First-principles data

Task: estimate the MACE-MPA-0 (machine-learned potential) result for Se incorporated on the S sublattice (SeS) in monoclinic LiSbS (P2₁/m) (substitution level 1/8).
Answer: ΔE_sub 0.3 eV

Q: What does optPBE-vdW give for Ga incorporated on the Ge sublattice (GaGe) (site 2 of 5) in trigonal Sn₆Ge₅Si (P3m1) (substitution level 1/15) (remark: doubtful: it includes the strain energy of another functional's geometry)?
A: The ΔE_sub is -0.4 eV.

Task: estimate the BEEF-vdW result for Cl incorporated on the Se sublattice (ClSe) in rhombohedral Sc₅SeS₄ (R3̄m) (substitution level 1/4) (remark: doubtful: it includes the strain energy of another functional's geometry).
Answer: ΔE_sub 0.5 eV

Task: estimate the SCAN+rVV10 result for Ge incorporated on the Ga sublattice (GeGa) in orthorhombic GaBP₂ (Pmc2₁) (substitution level 1/8) (remark: doubtful: it includes the strain energy of another functional's geometry).
Answer: ΔE_sub 1.5 eV

Task: estimate the DFT-PBEsol result for Sr incorporated on the Y sublattice (SrY) (15-fold site) in hexagonal Y₅As₃ (P6₃/mcm) (substitution level 1/20).
Answer: ΔE_sub 0.8 eV

Q: What does DFT-PBEsol give for Se incorporated on the P sublattice (SeP) (site 2 of 2) in monoclinic Al₇P₄As₃ (C2) (substitution level 1/8) (remark: doubtful: it relaxed to a cell whose proportions differ from the given one's by over 8%)?
A: The ΔE_sub is 0.5 eV.

Task: estimate the DFT (r2SCAN) result for Bi incorporated on the Mg sublattice (BiMg) in rocksaline MgMoN₂ (substitution level 1/8).
Answer: ΔE_sub 8.5 eV

Task: estimate the DFT (r2SCAN) result for Pb incorporated on the Ga sublattice (PbGa) in orthorhombic Zn₂GaNO₂ (Cmc2₁) (substitution level 1/6).
Answer: ΔE_sub 3.9 eV

Task: estimate the DFT-PBEsol result for Se incorporated on the Te sublattice (SeTe) (next to 1 Cu and 2 Pd) in monoclinic PdCuTe₄ (P2/m) (substitution level 1/32) (remark: doubtful: this method may have relaxed the cell to another structure than the given one).
Answer: ΔE_sub 0.1 eV

Q: What does DFT-PBEsol give for Nb substituting for V in VMoPtNi (Pmmm) (1 in 8)?
A: The ΔE_sub is 0.0 eV.

Task: estimate the DFT (LDA) result for P incorporated on the N sublattice (PN) in monoclinic CaLa₂SnN (P2/m) (substitution level 1/6) (remark: doubtful: it includes the strain energy of another functional's geometry).
Answer: ΔE_sub 2.0 eV

Task: estimate the DFT (r2SCAN) result for Mg substituting for Sc in CaScPt2Ga2 (P-3m1) (1 in 6).
Answer: ΔE_sub 1.1 eV

Q: What does optB88-vdW give for Cd incorporated on the Mg sublattice (CdMg) in cubic Ba₂MgBiO₆ (Fm3̄m) (substitution level 1/4) (remark: doubtful: it includes the strain energy of another functional's geometry)?
A: The ΔE_sub is 4.2 eV.

Task: estimate the DFT (r2SCAN) result for As substituting for Sb (4-fold site) in Sr2PdCu4Sb3 (C222) (1 in 9).
Answer: ΔE_sub 0.0 eV

Task: estimate the PET-OMat-S (machine-learned potential) result for Sb incorporated on the Rh sublattice (SbRh) in tetragonal NbRh (P4/mmm) (substitution level 1/16).
Answer: ΔE_sub 0.3 eV

Q: What does DFT (r2SCAN) give for Ge incorporated on the Ga sublattice (GeGa) (next to 3 As and 1 Sb) in rhombohedral InGa₄As₃Sb₂ (R3m) (substitution level 1/12)?
A: The ΔE_sub is 1.4 eV.

Task: estimate the DFT-PBEsol result for S incorporated on the O sublattice (SO) (site 1 of 3) in monoclinic RbScCr₂O₈ (C2/m) (substitution level 1/24).
Answer: ΔE_sub 2.9 eV

Q: What does r²SCAN+rVV10 give for Cd incorporated on the Ni sublattice (CdNi) in ilmenite-type nickel titanium trioxide (substitution level 1/8) (remark: not the ground state; doubtful: it includes the strain energy of another functional's geometry)?
A: The ΔE_sub is 0.2 eV.

Q: What does DFT-PBEsol give for Sn incorporated on the P sublattice (SnP) (4-fold site) in orthorhombic MgP₂ (Cmce) (substitution level 1/24)?
A: The ΔE_sub is 1.5 eV.

Task: estimate the DFT-PBEsol result for As incorporated on the Si sublattice (AsSi) (5-fold site) in orthorhombic LaFeSi₂ (Cmcm) (substitution level 1/16).
Answer: ΔE_sub -0.1 eV

Task: estimate the DFT-PBEsol result for Y incorporated on the Ta sublattice (YTa) in θ-tantalum(III) nitride (substitution level 1/18).
Answer: ΔE_sub 1.6 eV

Q: What does optPBE-vdW give for Mg incorporated on the Sr sublattice (MgSr) in tetragonal BaSr₂Sc₂O₆ (I4/mmm) (substitution level 1/6) (remark: doubtful: it includes the strain energy of another functional's geometry)?
A: The ΔE_sub is 2.0 eV.

Q: What does r²SCAN+SOC give for Mg substituting for Zn (site 1 of 2) in Cd4Zn2STe5 (P1) (1 in 6) (remark: doubtful: it includes the strain energy of another functional's geometry)?
A: The ΔE_sub is -1.0 eV.

Q: What does r²SCAN+SOC give for Pb substituting for Sn in chalcopyrite ZnSnAs2 (I-42d) (1 in 8)?
A: The ΔE_sub is 0.6 eV.

Q: What does hybrid DFT (HSE06) give for Be incorporated on the N sublattice (BeN) in orthorhombic CN (Pnnm) (substitution level 1/16)?
A: The ΔE_sub is 2.7 eV.

Q: What does DFT (r2SCAN) give for P incorporated on the O sublattice (PO) (next to 1 Cu and 2 W) in monoclinic CuGaW₂O₈ (C2/c) (substitution level 1/32)?
A: The ΔE_sub is 5.6 eV.

Q: What does r²SCAN+rVV10 give for Ag incorporated on the Cu sublattice (AgCu) (next to 8 Al and 2 Ru) in tetragonal RuIrCu₂Al₈ (P422) (substitution level 1/8)?
A: The ΔE_sub is 1.1 eV.

Task: estimate the DFT-PBEsol result for N incorporated on the O sublattice (NO) (site 3 of 7) in monoclinic La₂Zr₂GeO₉ (C2/m) (substitution level 1/18).
Answer: ΔE_sub 4.9 eV

Q: What does PET-OMat-S (machine-learned potential) give for Ce incorporated on the Ca sublattice (CeCa) in cotunnite-type calcium difluoride (substitution level 1/8)?
A: The ΔE_sub is 2.1 eV.

Task: estimate the SevenNet-0+D3(BJ) (machine-learned potential) result for Ge incorporated on the Bi sublattice (GeBi) (site 1 of 2) in trigonal Bi₂InSb₃Te₉ (P3m1) (substitution level 1/6).
Answer: ΔE_sub 0.3 eV

Task: estimate the vdW-DF3-opt1 result for Au incorporated on the Pd sublattice (AuPd) (next to 8 Pd and 4 Ta) in monoclinic TaPd₇ (C2/m) (substitution level 1/28) (remark: doubtful: it includes the strain energy of another functional's geometry).
Answer: ΔE_sub 0.6 eV

Q: What does hybrid DFT (HSE06) give for Bi incorporated on the S sublattice (BiS) (site 3 of 4) in monoclinic RbNbS₃ (Cm) (substitution level 1/18) (remark: doubtful: it includes the strain energy of another functional's geometry)?
A: The ΔE_sub is 1.7 eV.